Hf on Mg's site in MgO (space group Fm-3m) (charge +1, spin 1/2, about D4h symmetry, nucleus: Hf with 6 O at 2.08 to 2.17 Å, part of the defect and with the most spin) was studied in PBEsol on HSE06 geometries (remark: not a gapped ground state in this method), where its atomic spin population (Voronoi partitioning) equals 0.451 electrons.
Within DFT-HSE06, an O vacancy near the interface of amorphous Al2O3 on ZnO(11-20) (0.8 Å into the amorphous Al2O3 from interface 2, at a site bonded to 2 Al + 1 Zn) (remark: one site in one model; a metastable level; not converged with the cell's size; this method missed its lab check; includes rebonding) is found to have a trap energy ET − Ev in ZnO band-edge reference, vertical transition 0 → +1 of 0.62 eV, a relaxation energy after the vertical transition from charge 0 to +1 of 1.66 eV and a total mass-weighted displacement, +1/0 of 8.8 amu^½ Å.
Within r2SCAN+rVV10 on rev-vdW-DF2 geometries, an ordered monolayer of the phosphonic acid C18H39O3P (R-PO(OH)2 → RPO3H* + ½ H2, R = octadecyl) on (110) face of bare molybdenum (remark: not checked against measurements; a small difference, which magnifies errors) is found to have a ΔE_rxn per additional molecule for a coverage change from 3.58 to 4.09 nm⁻² (exothermic if negative) of -4.8 eV.
Within PBEsol on HSE06 geometries, a complex of a substitutional Hf impurity at the Si site and a substitutional Hf impurity at the Si site in α-quartz silicon(IV) oxide (space group P3₂21) (charge +1, spin 1/2, about C1 symmetry, nucleus: Hf with 4 O at 1.90 to 2.08 Å, part of the defect, 2.08 Å from the atom with the most spin) is found to have an atomic spin population (Voronoi partitioning) of -0.004 electrons.
Within r2SCAN on r2SCAN+rVV10 geometries, an O atom (in O2; bonded to O, and to Ga of the surface) of reacted O3 (split into O2 (on As and Ga) and O (on As and Ga)) on clean In₀.₅Ga₀.₅As(110) (coverage 0.69 per nm²) (remark: the alloy is an ordered stand-in; other products may be lower) is found to have a Bader effective charge of oxygen in the ground state of -0.65 e.
Within r2SCAN ΔSCF on r2SCAN+rVV10 geometries, a surface Hf atom (bonded to 5 O, and to P of the adsorbate; 0.9 Å below the adsorbate-free surface's top heavy atom) beside intact adsorbed PH3 on clean (001) face of HfO₂ in the monoclinic phase (coverage 0.95 per nm²) (remark: its lab check passed, but had no case like this; the surface is metastable, as it has a lower form; less sure for a transition metal in a compound) is found to have a XPS chemical shift of Hf 4f7/2 from the substrate component of -0.05 eV, an initial-state contribution to the Hf 4f7/2 core-level shift relative to the substrate peak of -0.13 eV and a final-state component of the Hf 4f7/2 CLS (referenced to the substrate line) of 0.08 eV.
Within ωB97X-D3(BJ), the reactant complex of the gas-phase abstraction Ni(dmap)2 + CH3 → Ni(CH3N(CH3)CH2CH(CH2)O)(dmap) + CH4 (doublet; dmap: 1-dimethylamino-2-propoxide) is found to have a C–H distance (bond broken in the reaction) of 1.10 Å, a C–H Mayer BO (bond cleaved in the reaction) of 0.96, a carbon–hydrogen distance for the bond that the reaction forms of 4.26 Å and a Mayer bond order of the C–H bond formed in the reaction of 0.00.
A surface O atom (bonded to 3 Zr, and to Zr of the adsorbate; 1.0 Å below the adsorbate-free surface's top heavy atom) beside the adsorbed product of the step O-Zr(NMe2)3* → O-Zr(NMe2)(NMeCH2)* + HNMe2 (earlier: Zr(NMe2)4 binds at O-H and loses NMe2 as HNMe2) on (1̄11)-oriented monoclinic ZrO₂ after surface hydroxylation (4.5 × 10¹⁴ OH/cm² in bridging sites) (coverage 0.75 per nm²) was studied in HSE06 ΔSCF on r2SCAN+rVV10 geometries (remark: its lab check passed, but had no case like this; the product may have lower forms), where its O 1s binding energy (referenced to the vacuum level of the adsorbate-free surface, calibrated to one measured line) equals 534.92 eV and its XPS chemical shift of O 1s from the substrate component equals 0.29 eV.
A complex of a substitutional N impurity at the O site and an O vacancy defect in cubic scandium(III) oxide (charge -1, C1 symmetry) was studied in DFT-r2SCAN, where its interatomic distance d_N–Sc from the defect N, averaged over 4 adjacent Sc atoms equals 2.069 Å and its net μ_spin equals 0 μB.
B migration toward the surface in the Si/Ti-terminated C54-TiSi₂(131) slab (axes a < b < c, 1.4 B atoms/nm², from its most stable site 2.15 to 4.3 Å deep to that up to 2.15 Å deep) was studied in rev-vdW-DF2 (remark: not checked against measurements; the saddle leads to a state with a displaced host atom), where its overall electronic energy barrier (w/o ZPVE) equals 0.62 eV, its ZPE correction to the activation energy equals -0.04 eV and its ν0(300 °C) equals 9.2e+12 s⁻¹.
An O atom (bonded to 3 Hf at 2.00 to 2.15 Å; 2.8 Å from the defect's centre; 3.1 Å into the amorphous HfO2 from the electrode's outer plane) at interstitial N (0.9 Å outside the electrode's outer plane) in a stack of amorphous HfO₂ MIM capacitor with Pt(111) electrodes was studied in PBEsol ΔSCF on r2SCAN geometries (remark: atoms' shifts narrowly missed their lab check; one small model of the interface; the stack has a lower, rebuilt form; the oxide's binding energies are probably too high), where its O 1s BE (vs. EF, calibrated to one measured line) equals 529.52 eV.
the transition state for the gas-phase ligand-exchange reaction W(CH₃)₆ + Zn(C₂H₅)₂ → W(C₂H₅)(CH₃)₅ + Zn(C₂H₅)(CH₃) (singlet path, step 2 of 2) was studied in ωB97X-D3(BJ), where its zinc–carbon distance for the bond that the reaction forms equals 1.98 Å and its Mayer bond order of the Zn–C bond formed in the reaction equals 0.92.
Within DFT-PBEsol, an isolated Na atom on the clean (101) surface of anatase-phase TiO₂ (remark: the same calculation in r2SCAN+rVV10 missed its lab check on barriers) is found to have an activation energy for adatom hopping along the easiest direction of 0.578 eV and a ΔE_hop, second easiest direction of 0.972 eV.
a 5-atom Pt cluster on monolayer MoSe2 (lowest form found, unreacted with the surface) was studied in r2SCAN+rVV10 (remark: this method missed its lab check), where its energy per atom to break the cluster up completely into isolated adatoms on the surface equals 0.96 eV, its energy to remove one atom from the cluster as an isolated adatom equals 1.17 eV, its per-atom energy with the bulk metal as zero equals 2.18 eV, its average energy per atom needed to remove all atoms of the cluster from the surface to vacuum as free atoms equals 3.93 eV and its splitting energy into 3-atom + 2-atom adsorbed clusters equals 2.86 eV.
the aqueous conversion of [Zn(C6H18N4)(H2O)2]²⁺ (distorted octahedral, singlet, ligand bound by 4 amine N) to [Zn(C6H18N4)]²⁺ (tetrahedral, singlet, ligand bound by 4 amine N) (balanced by liquid water; ligand, in any protonation state: triethylenetetramine) was studied in LC-ωPBE-D3(BJ)/SMD//B3LYP-D4 with no outer waters (remark: not checked against measurements), where its standard Gibbs free energy change at 25 °C equals -10.0 kJ mol⁻¹.
An In atom (with a share of the trapped electrons; neighbours O at 2.12, 2.25, 2.26 and 2.37 Å; nearest metal Ga at 2.51 Å; 3.59 Å from the defect) at interstitial H (charge -1; as a hydroxyl; nearest metals Zn at 2.3 Å, Zn at 2.4 Å, In at 2.6 Å, Ga at 2.6 Å and Ga at 2.7 Å) in amorphous In-Ga-Zn oxide (In:Ga:Zn = 2:3:1) was studied in LAK ΔSCF on r2SCAN geometries (remark: not checked against measurements; a learned potential made the glass; metals trap two of the electrons, and in HSE06 such forms are almost never as stable as charge +1; includes a lasting rearrangement of the glass; without the cell's charged background, about 0.2 eV higher per unit of positive charge), where its XPS chemical shift ΔEb of the In 3d level relative to its mean in the defect-free film equals -0.36 eV.
Within r2SCAN with half a core hole, an O atom (of a hydroxyl; neighbours Zn at 1.99 Å (which has 4 O), Zn at 2.13 Å (4 O), Zn at 2.16 Å (5 O); H at 0.987 Å; 0.99 Å from the defect) at interstitial H (charge +1; as a hydroxyl; nearest metals Zn at 2.3 Å, Zn at 2.5 Å, Zn at 2.5 Å, Zn at 2.6 Å and Ga at 2.8 Å) in amorphous In-Ga-Zn oxide (In:Ga:Zn = 2:1:3) (1 eV broadening, energy scale calibrated to ZnO's measured peak) (remark: such values missed their lab check; a learned potential made the glass) is found to have an O K-edge onset energy (σ = 0.25 Mb) of 533.74 eV, a centre of gravity of the oxygen K-edge X-ray absorption spectrum over 528–548 eV of 539.86 eV, an O K-edge XANES peak energy (peak 1 of 2) of 536.3 eV and an O K-edge NEXAFS peak energy (2nd peak out of 2) of 539.9 eV.
A substitutional Mn impurity at the vanadium site in trigonal V₂N (divanadium nitride) (space group P3̄1m) was studied in optB86b-vdW on r2SCAN geometries, where its local magnetic moment on Mn equals 1.68 μB.
Within DD-PBE0 + transition-state theory with r2SCAN prefactors, interstitial H in amorphous In-Ga-Sn-Zn oxide (In:Ga:Sn:Zn = 2:1:1:2) (mean over samples) (remark: a learned potential made the glass; the activation energy is too high, to judge by measurements on In-Ga-Zn oxides) is found to have an activation energy for defect diffusion (charge +1, 100–400 °C) of 1.31 eV.
Within r2SCAN+rVV10, the etch step HCl(g) → Cl (on 1 Cu) + H (on 1 O), with the surface's Cu-Cu formed, and Cu-Cu parted (HCl splitting its H-Cl bond, starting over Cu and O) on bare Cu2O(111) (1.24 nm² cell) (remark: not checked against measurements; no saddle was found; the surface is metastable, as it has a lower form) is found to have an Ea from the start of the path of 0.00 eV.
an Sn atom dissolved interstitially in amorphous Zr₂Al₂O₇ (charge +2, Fermi level at mid-gap, mean over cells' lowest sites) was studied in DD-PBE0 on r2SCAN geometries (remark: not checked against measurements; a learned potential made the glass), where its insertion energy relative to an isolated Sn atom equals -2.27 eV.
t-KNbO₃(001) (space group P4mm) between Ir-terminated IrAl(001) electrodes in short circuit (16 cation planes thick, ending in NbO2 below and KO above, CsCl-type IrAl strained to fit the film, abrupt single-domain model, polarized toward the top interface, planes counted from the interface that the polarization points away from) was studied in r2SCAN+rVV10 (remark: not checked against measurements; the electrode is strained by up to 6.1%), where its g(EF) for cation layer 7 equals 0.0017 per eV per cation, its g(EF) for cation layer 8 equals 5.8e-05 per eV per cation, its g(EF) for cation layer 9 equals 0.0049 per eV per cation, its g(EF) for cation layer 10 equals 0.00019 per eV per cation, its g(EF) for cation layer 11 equals 0.019 per eV per cation and its g(EF) for cation layer 12 equals 0.00063 per eV per cation.
Within rev-vdW-DF2, SiH3CH3 adsorbed on Si-terminated IrSi(011) (axes b < a < c) precovered with 2.5 CH2CHCH2 per nm² (1.57 nm² cell) is found to have an internal C-H bond length of the adsorbate of 1.10 Å, an internal C-Si bond length of the adsorbate of 1.88 Å and a maximum Si-H bond length within the adsorbate of 1.50 Å.
Within rev-vdW-DF2//r2SCAN+rVV10, the etch step (*N)2(*NH)Si(NH2) + HCl(g) + H2O(g) → (*N)2(*NH)SiCl + H2O(g) + NH3(g) (HCl replacing NH2, with H2O as the proton's relay) on β-Si₃N₄(0001) surface with 6.0 NH₂ and 6.0 NH groups per nm² (1.50 nm² cell) (remark: not checked against measurements; a proton is already shared or passed in the adsorbed state) is found to have an E_ads of both molecules together before reaction (negative if bound) of -1.65 eV.
The reaction SiH3(NiPr2) → SiH3* + NiPr2* (dissociative adsorption) on clean AlN(101̄0) (0.93 nm² cell) was studied in ωB97M-V//r2SCAN+rVV10 (remark: r2SCAN+rVV10 missed its lab check on barriers; a barrierless path may exist; a lower path may exist), where its transition-state energy relative to the adsorbed state equals 0.61 eV, its transition-state energy relative to the separated reactants equals -1.19 eV, its activation energy for the back reaction equals 1.15 eV and its energetic span of the reaction path (largest rise from any state to a later one) equals 0.61 eV.
Within ωB97M-V//ωB97X-D3(BJ), the reactant complex of the gas-phase ligand exchange Ti(N(CH3)2)2Cl2 + SiH3N(CH3)2 → Ti(N(CH3)2)3Cl + SiH3Cl (singlet) (remark: not checked against measurements) is found to have an enthalpy at 298 K with respect to the infinitely separated reactants of -33.4 kJ mol⁻¹.
Within PBEsol ΔSCF on HSE06 geometries, an O atom (bonded to 1 Zn at 1.95 Å and 2 In at 2.01 to 2.06 Å; 5.6 Å from the defect's centre; 4.5 Å into the amorphous InGaZnO4 from the other interface) at an O vacancy (charge 0; 6.3 Å into the amorphous InGaZnO4 from the interface) in a stack of amorphous HfO₂ on an amorphous InGaZnO₄ substrate (remark: atoms' shifts narrowly missed their lab check; one small model of the interface; includes a wider rearrangement of the stack) is found to have a ΔBE(O 1s) vs. the interior mean of defect-free amorphous InGaZnO₄ of -0.79 eV, an initial-state O 1s CLS vs. the mean line of the defect-free a-InGaZnO₄ interior of -0.77 eV and a final-state shift ΔEFS(O 1s) vs. the mean line inside a-InGaZnO₄ without the defect of -0.02 eV.
Within HSE06 on r2SCAN geometries, Cd substituting for Ga at an a-type threading edge dislocation (TED) in hexagonal GaN (gallium mononitride) (space group P6₃mc) (Burgers vector 1/3⟨11-20⟩, line along [0001], glide plane (1-100), core structure: 8 ring, one defect per 10.4 Å of line) (remark: the same calculation in r2SCAN missed its lab check in Si; the clean core has a lower form, which was corrected for) is found to have a binding energy to the dislocation (positive = attractive) at a Fermi level 0.65 eV above the VBM of 2.50 eV and a binding energy to the dislocation (positive = attractive) at a Fermi level 2.84 eV above the VBM of 1.99 eV.
Within PBE0-D3(BJ)/SMD//B3LYP-D4, the reaction between Si(OH)₂(OSiH₃)(CH₂NH₂) and H₃PO₄ in aqueous solution giving Si(OH)₂(CH₂NH₂)(OP(O)(OH)₂) and SiH₃(OH) (undissociated molecules at 1 mol/L in pure water, no explicit solvent) (remark: checked against only a few measurements) is found to have a free-energy change ΔG from reactants to products at 25 °C of -57.8 kJ mol⁻¹.
Vacancy-mediated migration of Re in tetragonal IrO₂ (iridium(IV) oxide) (space group P4₂/mnm) (on Ir's site, paired with a vacancy of Ir) was studied in RPBE on r2SCAN geometries (remark: not checked against measurements), where its vacancy–solute binding energy, positive for attraction equals 1.56 eV.
Within ωB97M-V//ωB97X-D3(BJ), the gas-phase dissociation Sc(iPr)Cl2⁺ (rearranged) → ScCl2⁺ + iPr (remark: not checked against measurements) is found to have an energy of dissociation at 0 K of 1.82 eV.
Dissolved In in HfN (space group Fm-3m) (rich limits set by the pure elements or spontaneous vacancies, ignoring other compounds) was studied in DFT-r2SCAN (remark: not checked against measurements), where its Hf-rich equilibrium activation enthalpy of interstitial diffusion, with its most stable site as the zero of energy equals 11.67 eV and its N-rich equilibrium activation enthalpy of interstitial diffusion, with its most stable site as the zero of energy equals 12.56 eV.